Calculated properties

Compound & Space group & System & Theory & Remark & Highest zone-center phonon [cm⁻¹] \\
\hline
In6PSb5 & C222 & at 1.5 GPa & PBEsol & without LO-TO splitting & 298 \\
monoclinic MnRh$_2$ & C2/m, no. 12 & - & PBEsol & not the ground state; without LO-TO splitting & 251 \\
rhombohedral BeCdZn$_2$S$_4$ & R3m, no. 160 & - & MACE-MPA-0 (machine-learned potential) & without LO-TO splitting & 545 \\
AgMnO2 & C2/m & +1% biaxial strain in the (100) plane & PBEsol & not the ground state; without LO-TO splitting & 577 \\